First-principles data

rev-vdW-DF2 run on WN (P-6m2), on the lattice of TaN finished: lowest optical phonon at the zone centre (negative if imaginary) = 403.4 cm⁻¹
PET-OMat-S (machine-learned potential) run on trigonal Pt₄CoAl₃ (P3m1, trigonal) finished: elastic constant C44 = 55.87 GPa